Calculated properties

crystal	space group	case	theory	remark	result
(2×2) phase of fcc-site O on Ir(111) at 1/4 ML coverage	-	surface Ir atom (bonded to 9 Ir, and to Cl of the adsorbate; 1.2 Å below the adsorbate-free surface's top heavy atom) beside intact adsorbed SiCl4, θ = 0.98 nm⁻²	RPBE ΔSCF on r2SCAN+rVV10 geometries	its lab check passed, but had no case like this; at best metastable, as a reacted form is lower	Fermi-referenced Ir 4f7/2 XPS binding energy calibrated to a single measured peak 60.22 eV; ΔEB(Ir 4f7/2) relative to the substrate line -0.59 eV
Al3Nb	I4/mmm	randomly placed Al vacancies, D022 structure, 3.1 per 100 lattice sites, or 4% of the Al sites	LDA on PBEsol geometries	-	electronic density of states at the Fermi energy, N(EF) 0.40 states/(eV atom)
low-density a-InGaZnO4 (ρ = 5.53 g/cm³)	-	Zn atom (bonded to 5 O; to 4 O without the defect; 3.99 Å from the defect) at an O vacancy (charge 0; the missing O was bonded to 3 In and 1 Ga; nearest metals In at 2.2 Å, Ga at 2.2 Å, In at 2.4 Å, In at 2.8 Å and In at 3.0 Å)	r2SCAN	such values missed their lab check; a learned potential made the glass	⁶⁷Zn quadrupole coupling constant (C_Q) 20.6 MHz; asymmetry parameter η of the electric field gradient tensor 0.20
amorphous oxide with a metal composition of In:Ga:Zn = 1:1:4	-	O atom (neighbours Ga at 1.86 Å (which has 4 O), Ga at 1.91 Å (4 O), Zn at 2.06 Å (4 O)), quenched structure 3, no defects, broadening of 1 eV, energy axis shifted so the ZnO peak matches experiment	r2SCAN with half a core hole	not checked against measurements; a learned potential made the glass	maximum cross section σ_max of the sole O K-edge absorption peak 1.66 Mb
an isolated pair of neutral Ti and V atoms	-	lowest electronic state found, head-on collision, by centre-of-mass energy	scalar-relativistic CCSD(T)	not checked against measurements	r_min at 10 eV 1.303 angstrom; r_min at 30 eV 1.125 angstrom; r_min at 100 eV 0.897 angstrom; r_min at 300 eV 0.692 angstrom; r_min at 1000 eV 0.495 angstrom; r_min at 3000 eV 0.3314 angstrom
smooth, adsorbate-free (210)-oriented BCC Mo surface	-	primitive surface unit cell	LAK + Boltzmann transport	the same calculation in r2SCAN missed its lab check	diffuse scattering fraction 1 - p (0 for specular scattering) 0.773; current-direction-averaged slope of film resistivity versus inverse thickness per surface, thick-film limit 9.53 μΩ cm nm; resistivity increase due to surface scattering times film thickness, per surface, for thick films carrying current along [001] 9.35 μΩ cm nm; resistivity increase due to surface scattering times film thickness, per surface, for thick films carrying current along [1-20] 9.72 μΩ cm nm; diffuse fraction (1 − p) for the unrelaxed atomic positions, 0 for mirror-like reflection 0.700; resistivity increase due to surface scattering times film thickness, per surface, for thick films with specularity set to zero 12.34 μΩ cm nm
elementary step Ti(NH)Br2* → Ti(NH)Br* + Br* at the N/Ti-terminated (100) surface of TiN	-	-	RPBE//rev-vdW-DF2	-	transition-state energy relative to the adsorbed reactant 1.01 eV
a free-standing (111) film of 5 cation layers cut from polar orthorhombic (Pca21) ZrO2	-	polar axis c, with 1 × (O replaced by 2 F) on each face per 46 Å² cell	one-shot HSE06 on r2SCAN+rVV10 orbitals and geometries	this method missed its lab check; it may have no barrier to the lower form; only metastable; the k-mesh can miss a band edge	ionization energy from the bulk VBM at the positive polar surface 8.25 eV; ionisation energy from the bulk band edge (polarisation's negative face) 9.51 eV